According to GGA-PBE, a 2D form of indium sesquitelluride has an electron work function of 5.40 eV.
At the DFT-LDA level, GeSi2O6 [C222] shows an average volume per atom of 14.4 A^3/atom.
According to GGA-PBEsol, Zn4SSe2Te [Pm] (remark: doubtful) has a one-third of the trace of the high-frequency dielectric tensor of 7.465.
At the MACE-MPA-0+D3(BJ) (machine-learned potential) level, Cd3Te3O10 [P21] shows a lowest zone-center optical phonon frequency (negative if imaginary) of 43.07 cm⁻¹.
At the PET-OMat-S (machine-learned potential) level, HfZrN2 [P4/mmm] shows an average volume per atom of 11.9 A^3/atom.
According to DFT-LDA, a 2D form of InScS3 (remark: doubtful) has an E_vac − E_VBM of 6.82 eV.
At the DFT-LDA level, SnBrI [P3m1] (using the PbBrI cell parameters) shows an arithmetic mean of the Voigt and Reuss shear moduli of 8.25 GPa, a Young's modulus E in the Hill approximation of 21.04 GPa, a c11 of 32.57 GPa, a c12 of 9.81 GPa and a c13 of 10.24 GPa.
According to PBEsol0, MoSeTe [P63mc] (-1.6% equibiaxial strain in (0001)) has a computed Eg of 1.71 eV.